Computed values

We ran HSE06 on triclinic KNaNi2O4 (P1) and found that its average volume per atom is 14 Å^3/atom.
When orthorhombic ZnAl2GeSb4 (Pmn2_1) is calculated with r²SCAN+rVV10, the average volume per atom is 29 Å^3/atom.
When V2Os6C (P-3m1) is calculated with r2SCAN, the average volume per atom is 13 Å^3/atom.
We ran r2SCAN on monoclinic Pb2Cu2Sn2Se3S2 (C2/m) and found that its average volume per atom is 25 Å^3/atom.
We ran r2SCAN on hexagonal HfTaCP (P6_3mc) and found that its average volume per atom is 14 Å^3/atom.
We ran r2SCAN on orthorhombic Ba2ReH7 (Fmm2) and found that its average volume per atom is 14 Å^3/atom.
When rhombohedral Ba5Pd4Cu4 (R-3m) is calculated with r²SCAN+rVV10, the average volume per atom is 28 Å^3/atom.
We ran r2SCAN on orthorhombic Ba2Os3Si5 (Ibam) and found that its average volume per atom is 19 Å^3/atom.
We ran r2SCAN on tetragonal TiPd5Hg2 (P4/mmm) and found that its average volume per atom is 16 Å^3/atom.
We ran vdW-DF-cx on hexagonal W3MoSe8 (P-6m2) and found that its average volume per atom is 20 Å^3/atom.
When SiTeSe (C2/m) is calculated with r²SCAN+rVV10, the average volume per atom is 32 Å^3/atom.
We ran r²SCAN+rVV10 on Cs2NiTe2 (Cmmm) and found that its average volume per atom is 35 Å^3/atom.